{"formula": "the aqueous cleavage of the Si-P bond of Si(OH)3-PH2 (a cluster model of phosphorus-doped silicon) by HF2⁻", "case": "3 further explicit waters, etchant at 1 mol/L, associative path", "xc": "ωB97M-V/SMD//B3LYP-D4", "remark": "this method missed its lab check", "electronic energy of the product complex relative to the isolated reactants [kJ mol⁻¹]": -145.9}
{"formula": "acidic Si–O hydrolysis (cluster: SiF3-OSiH3, model for: SiO2, etchant: aq. H3O⁺)", "case": "4 additional explicit water molecules, 1 M etchant, associative mechanism", "xc": "ωB97M-V/SMD//B3LYP-D4", "remark": "this method missed its lab check; probably too high, as the hydronium must stay beside the bond", "electronic energy of the product complex relative to the isolated reactants [kJ mol⁻¹]": -18.4}
{"formula": "W–O bond cleavage in WO2(OH)-OWO2OH (WO3 cluster model) by acetic acid in aqueous solution", "case": "plus 3 explicit H2O, etchant conc. 1 M, route beginning with attachment of the incoming group to the metal", "xc": "ωB97M-V/SMD//B3LYP-D4", "remark": "this method missed its lab check; includes the metal's uptake of water; the metal may hold too few waters; forms with a further bridge, which can be much lower, were left out", "electronic energy of the product complex relative to the isolated reactants [kJ mol⁻¹]": -91.4}
{"formula": "the aqueous cleavage of the Ge-O bond of Ge(OGeH3)2(OH)-OGeH3 (a cluster model of GeO2) by H3PO4", "case": "3 further explicit waters, etchant at 1 mol/L, associative path", "xc": "ωB97M-V/SMD//B3LYP-D4", "remark": "this method missed its lab check", "electronic energy of the product complex relative to the isolated reactants [kJ mol⁻¹]": -50.7}
{"formula": "aqueous Si-O scission with H3PO4 as the etching species (Si(OH)3-OSi(OH)3 cluster for SiO2)", "case": "2 additional explicit water molecules, 1 M etchant, associative mechanism", "xc": "ωB97M-V/SMD//B3LYP-D4", "remark": "this method missed its lab check", "electronic energy of the product complex relative to the isolated reactants [kJ mol⁻¹]": -50.9}
{"formula": "SiH(OH)2-GeH3 + HF2⁻ + NH4⁺ reaction (aqueous, Si-Ge cleavage, SiGe cluster model)", "case": "reactants plus 3 explicit H2O, preformed etchant complex conc. 1 M, associative mechanism", "xc": "ωB97M-V/SMD//B3LYP-D4", "remark": "this method missed its lab check", "electronic energy of the product complex relative to the isolated reactants [kJ mol⁻¹]": -151.1}
{"formula": "aqueous Ti-O scission with H3PO4 as the etching species (Ti(OH)3-OTi(OH)3 cluster for TiO2)", "case": "no extra explicit waters, [etchant] = 1 mol/L, route where the incoming group first coordinates the metal", "xc": "ωB97M-V/SMD//B3LYP-D4", "remark": "this method missed its lab check; includes the metal's uptake of water; the metal may hold too few waters; forms with a further bridge, which can be much lower, were left out", "electronic energy of the product complex relative to the isolated reactants [kJ mol⁻¹]": -64.2}
{"formula": "aqueous reaction in which HF breaks the Ge-Ge bond of the Ge model cluster Ge(GeH3)(OH)2-GeH3", "case": "4 additional explicit water molecules, 1 M etchant, associative mechanism", "xc": "ωB97M-V/SMD//B3LYP-D4", "remark": "this method missed its lab check", "electronic energy of the product complex relative to the isolated reactants [kJ mol⁻¹]": -58.1}
{"formula": "cleavage by aqueous H2F3⁻ of the Si–O bond in the PSG cluster model Si(OH)3-OPO(OH)2", "case": "3 additional explicit water molecules, 1 M etchant, associative mechanism", "xc": "ωB97M-V/SMD//B3LYP-D4", "remark": "this method missed its lab check", "electronic energy of the product complex relative to the isolated reactants [kJ mol⁻¹]": -111.0}
{"formula": "the aqueous cleavage of the Si-Si bond of Si(SiH3)2F-SiH3 (a cluster model of silicon) by NH2O⁻", "case": "3 further explicit waters, etchant at 1 mol/L, associative path", "xc": "ωB97M-V/SMD//B3LYP-D4", "remark": "this method missed its lab check", "electronic energy of the product complex relative to the isolated reactants [kJ mol⁻¹]": -193.4}
{"formula": "aqueous Ta-O scission with H3PO4 as the etching species (TaO(OH)2-OTaO(OH)2 cluster for Ta2O5)", "case": "1 further explicit water, [etchant] = 1 M, path with the metal binding the incoming group first", "xc": "ωB97M-V/SMD//B3LYP-D4", "remark": "this method missed its lab check; includes the metal's uptake of water; the metal may hold too few waters; forms with a further bridge, which can be much lower, were left out", "electronic energy of the product complex relative to the isolated reactants [kJ mol⁻¹]": -113.4}
{"formula": "Si-O bond rupture in the Si(C6H5)(OH)2-OSiH3 model cluster by water in aqueous solution, representing a low-k film or a silane monolayer", "case": "3 additional explicit water molecules, pure water, associative mechanism", "xc": "ωB97M-V/SMD//B3LYP-D4", "remark": "this method missed its lab check", "electronic energy of the product complex relative to the isolated reactants [kJ mol⁻¹]": -32.0}